{"formula": "clean α-Al2O3(0001)", "case": "Ga atom (in C4H10Ga; bonded to 2 C, and to 2 O of the surface) of reacted GaEt3 (split into C4H10Ga (on Al and O) and C2H5 (on Al)), coverage 0.73 per nm²", "xc": "HSE06 ΔSCF on r2SCAN+rVV10 geometries", "remark": "not checked against measurements; other products may be lower", "core-level Ga 2p3/2 binding-energy shift (relative to Ga bonded to 3 C in gaseous GaEt3) [eV]": 0.37}
{"formula": "amorphous InGaZnO4 bearing 6.9 OH groups per square nanometer", "case": "Ga atom (in C2H6GaO; bonded to C and O, and to 2 O of the surface) of the adsorbed product of the step O-GaEt2* + H2O → O-GaEt(OH)* + C2H6 (earlier: GaEt3 binds at O-H and loses Et as C2H6), coverage 0.86 per nm²", "xc": "PBEsol ΔSCF on r2SCAN+rVV10 geometries", "remark": "its lab check passed, but had no case like this; one small patch, and a learned potential made the glass; the surface is metastable, as it has a lower form; the product may have lower forms", "Ga 2p3/2 core-level shift with respect to the substrate line [eV]": 0.66}
{"formula": "pristine GaAs(110)", "case": "surface Ga atom (bonded to 3 As, and to O of the adsorbate; 0.5 Å below the adsorbate-free surface's top heavy atom; one of 2 alike) beside the adsorbed product of the step MoO2Cl2 → MoO2Cl* + Cl*, coverage 0.74 per nm²", "xc": "PBEsol ΔSCF on r2SCAN+rVV10 geometries", "remark": "its lab check passed, but had no case like this; the product may have lower forms", "Ga 2p3/2 core-level shift with respect to the substrate line [eV]": 0.06}
{"formula": "clean β-Ga2O3(010) slab", "case": "surface Ga atom (bonded to 5 O; 1.7 Å below the adsorbate-free surface's top heavy atom) beside the adsorbed product of the step HfCl4 → HfCl3* + Cl*, coverage 0.73 per nm²", "xc": "r2SCAN ΔSCF on r2SCAN+rVV10 geometries", "remark": "its lab check passed, but had no case like this; the surface is metastable, as it has a lower form; the product may have lower forms", "Ga 2p3/2 core-level shift with respect to the substrate line [eV]": 0.80, "Ga 2p3/2 BE shift from the substrate line (initial-state part only) [eV]": 0.88, "final-state (screening) contribution to the Ga 2p3/2 binding energy shift from the substrate line [eV]": -0.08}
{"formula": "bare Cu(111)", "case": "Ga atom (bonded to Cl, and to 3 Cu of the surface) of intact adsorbed GaCl, coverage 1.14 per nm²", "xc": "r2SCAN ΔSCF on r2SCAN+rVV10 geometries", "remark": "not checked against measurements", "Ga 2p3/2 CLS vs. Cl-bonded Ga in gas-phase GaCl (WF of the adsorbate-free surface added) [eV]": -3.68, "Ga 2p3/2 XPS shift due to initial-state effects, relative to Cl-bound Ga in GaCl vapor, after adding the work function of the surface without adsorbate [eV]": 0.57, "screening term in ΔEB(Ga 2p3/2) relative to Cl-bound Ga in GaCl(g), with the adsorbate-free work function φ added to the Fermi-referenced EB [eV]": -4.25}
{"formula": "bare AlN(10-10)", "case": "Ga atom (in CH3Ga; bonded to C, and to 2 N and Al of the surface) of reacted GaMe3 (split into CH3Ga (on Al and N) and 2 × CH3 (on Al)), coverage 1.08 per nm²", "xc": "PBEsol ΔSCF on r2SCAN+rVV10 geometries", "remark": "not checked against measurements; other products may be lower", "Ga 2p3/2 XPS chemical shift vs. Ga bonded to 3 C in gas-phase TMGa [eV]": -0.25}
{"formula": "amorphous SiO2 with 4.1 Si-CH3 groups/nm²", "case": "Ga atom (in C2H6Ga; bonded to 2 C, and to O of the surface) of reacted GaMe3 (split into C2H6Ga (on O) and CH3 (on Si)), coverage 0.69 per nm²", "xc": "r2SCAN ΔSCF on r2SCAN+rVV10 geometries", "remark": "not checked against measurements; one small patch, and a learned potential made the glass; other products may be lower", "Ga 2p3/2 XPS chemical shift vs. Ga bonded to 3 C in gas-phase TMGa [eV]": 0.00, "initial-state part of the Ga 2p3/2 shift (relative to Ga bonded to 3 C in gaseous GaMe3) [eV]": 0.58, "final-state (screening) part of the Ga 2p3/2 shift (relative to Ga bonded to 3 C in gaseous GaMe3) [eV]": -0.58}
{"formula": "gaseous gallium monochloride (GaCl)", "case": "Ga atom (bonded to Cl), isolated molecule", "xc": "PBEsol ΔSCF on r2SCAN+rVV10 geometries", "remark": "its lab check passed, but lacked some of these elements", "Ga 2p3/2 XPS chemical shift vs. Ga bonded to 3 C in gas-phase TMGa [eV]": 2.23}
{"formula": "gaseous gallium trifluoride (GaF3)", "case": "Ga atom (bonded to 3 F), isolated molecule", "xc": "PBEsol ΔSCF on r2SCAN+rVV10 geometries", "remark": "its lab check passed, but lacked some of these elements", "Ga 2p3/2 XPS chemical shift vs. Ga bonded to 3 C in gas-phase TMGa [eV]": 3.82}
{"formula": "pristine NiAl(110)", "case": "Ga atom (bonded to 3 C, and to Ni and 2 Al of the surface) of intact adsorbed GaEt3, coverage 1.08 per nm²", "xc": "r2SCAN ΔSCF on r2SCAN+rVV10 geometries", "remark": "not checked against measurements; at best metastable, as a reacted form is lower", "core-level Ga 2p3/2 binding-energy shift (relative to Ga bonded to 3 C in gaseous GaEt3, after adding the adsorbate-free surface's work function) [eV]": -1.97, "initial-state part of the Ga 2p3/2 shift (relative to Ga bonded to 3 C in gaseous GaEt3, after adding the adsorbate-free surface's work function) [eV]": 0.71, "final-state (screening) part of the Ga 2p3/2 shift (relative to Ga bonded to 3 C in gaseous GaEt3, after adding the adsorbate-free surface's work function) [eV]": -2.68}
{"formula": "pristine GaSb(110)", "case": "surface Ga atom (bonded to 3 Sb; 0.8 Å below the surface's top heavy atom; one of 6 alike)", "xc": "PBEsol ΔSCF on r2SCAN+rVV10 geometries", "remark": "the substrate's Ga line converged slowly; less sure, as electrons probably drifted into a level that the hole pulls down", "Ga 2p3/2 core-level shift with respect to the substrate line [eV]": 0.19}
{"formula": "Si(100)-(2×1), with one Cl on each dimer atom", "case": "Ga atom (in C4H10Ga; bonded to 2 C, and to Cl of the surface) of reacted GaEt3 (split into C4H10ClGa (with Cl from the slab, with no bond to the surface) and C2H5 (on Si)), coverage 0.85 per nm²", "xc": "HSE06 ΔSCF on r2SCAN+rVV10 geometries", "remark": "not checked against measurements; other products may be lower", "core-level Ga 2p3/2 binding-energy shift (relative to Ga bonded to 3 C in gaseous GaEt3) [eV]": -0.09}
{"formula": "amorphous HfO2 bearing 6.7 OH groups per square nanometer", "case": "Ga atom (bonded to 3 C, and to O of the surface) of intact adsorbed GaMe3, coverage 0.84 per nm²", "xc": "PBEsol ΔSCF on r2SCAN+rVV10 geometries", "remark": "not checked against measurements; one small patch, and a learned potential made the glass", "Ga 2p3/2 XPS chemical shift vs. Ga bonded to 3 C in gas-phase TMGa [eV]": -2.72}
{"formula": "pristine GaN(10-10)", "case": "surface Ga atom (bonded to 3 N, and to C of the adsorbate; 0.2 Å above the adsorbate-free surface's top heavy atom) beside reacted SiMe3Cl (split into C2H6ClSi (on Ga and N) and CH3 (on Ga)), coverage 1.01 per nm²", "xc": "r2SCAN ΔSCF on r2SCAN+rVV10 geometries", "remark": "its lab check passed, but had no case like this; other products may be lower", "Ga 2p3/2 core-level shift with respect to the substrate line [eV]": 0.39, "Ga 2p3/2 BE shift from the substrate line (initial-state part only) [eV]": 0.25, "final-state (screening) contribution to the Ga 2p3/2 binding energy shift from the substrate line [eV]": 0.14}
{"formula": "clean C54-TiSi2(001)", "case": "Ga atom (in C4H10Ga; bonded to 2 C, and to 2 Si and 2 Ti of the surface) of reacted GaEt3 (split into C4H10Ga (on Si and Ti) and C2H5 (on Si and Ti)), coverage 0.64 per nm²", "xc": "RPBE ΔSCF on r2SCAN+rVV10 geometries", "remark": "not checked against measurements; the thin slab distorts; the surface is metastable, as it has a lower form; other products may be lower", "core-level Ga 2p3/2 binding-energy shift (relative to Ga bonded to 3 C in gaseous GaEt3, after adding the adsorbate-free surface's work function) [eV]": -2.41}
{"formula": "clean Mo(110)", "case": "Ga atom (bonded to 3 C, and to 3 Mo of the surface) of intact adsorbed GaEt3, coverage 0.89 per nm²", "xc": "r2SCAN ΔSCF on r2SCAN+rVV10 geometries", "remark": "not checked against measurements; at best metastable, as a reacted form is lower", "core-level Ga 2p3/2 binding-energy shift (relative to Ga bonded to 3 C in gaseous GaEt3, after adding the adsorbate-free surface's work function) [eV]": -2.12, "initial-state part of the Ga 2p3/2 shift (relative to Ga bonded to 3 C in gaseous GaEt3, after adding the adsorbate-free surface's work function) [eV]": 0.83, "final-state (screening) part of the Ga 2p3/2 shift (relative to Ga bonded to 3 C in gaseous GaEt3, after adding the adsorbate-free surface's work function) [eV]": -2.95}
{"formula": "bare W(110)", "case": "Ga atom (in CH3Ga; bonded to C, and to 4 W of the surface) of reacted GaMe3 (split into CH3Ga (on W) and 2 × CH3 (on W)), coverage 0.88 per nm²", "xc": "PBEsol ΔSCF on r2SCAN+rVV10 geometries", "remark": "not checked against measurements; other products may be lower", "core-level Ga 2p3/2 binding-energy shift (relative to Ga bonded to 3 C in gaseous GaMe3, after adding the adsorbate-free surface's work function) [eV]": -2.34}
{"formula": "gaseous isopropoxodimethylgallium (GaMe2(OiPr))", "case": "Ga atom (bonded to O and 2 C), isolated molecule", "xc": "PBEsol ΔSCF on r2SCAN+rVV10 geometries", "remark": "its lab check passed, but lacked some of these elements", "Ga 2p3/2 XPS chemical shift vs. Ga bonded to 3 C in gas-phase TMGa [eV]": 0.12}
{"formula": "clean Ru(0001)", "case": "Ga atom (bonded to 3 C, and to 3 Ru of the surface) of intact adsorbed GaMe3, coverage 0.99 per nm²", "xc": "PBEsol ΔSCF on r2SCAN+rVV10 geometries", "remark": "not checked against measurements; at best metastable, as a reacted form is lower", "core-level Ga 2p3/2 binding-energy shift (relative to Ga bonded to 3 C in gaseous GaMe3, after adding the adsorbate-free surface's work function) [eV]": -1.78}